DFT results

| Crystal | Symmetry | Case | Theory | Remark | Result |
|---|---|---|---|---|---|
| WO₃ (amorphous) | - | one N2 molecule, bottleneck of one cell, d(center–nearest atom) = 3.34 Å in the unperturbed host, guest–host d_min = 3.12 Å for N···O | transition-state theory on r2SCAN+rVV10 | not checked against measurements; a learned potential made the glass; its cells are open ones, with large voids; the gas only turns or shifts at the saddle; the barrier is only a lower bound for its path; a lower path may be missing; uncertain by an order of magnitude or more; a real film may be far more permeable | log10 of the permeability in mol/(m s Pa) (that cell's, dilute gas, 25 °C) -10.9; log10 of the permeability in mol/(m s Pa) (that cell's, dilute gas, 200 °C) -11.6; log10 of the permeability in mol/(m s Pa) (that cell's, dilute gas, 400 °C) -11.8 |
| HfZrO₄ | Pc, #7 | Ta_{Hf}–Oᵢ pair, polar o-phase, (001) planes stacked Hf/Zr/Hf/Zr, q = -1 | r2SCAN | - | Bader charge of O (one atom 2.9 Å from the defect's centre) -1.32 e; Bader charge of O (mean over 2 atoms 3.0 Å from the defect's centre) -1.31 e; Bader charge of Zr (one atom 3.0 Å from the defect's centre) 2.67 e; Bader charge of O (one atom 3.3 Å from the defect's centre) -1.28 e; Bader charge of O (mean over 3 atoms 3.4 Å from the defect's centre) -1.34 e; Bader charge of Hf (one atom 3.8 Å from the defect's centre) 2.65 e |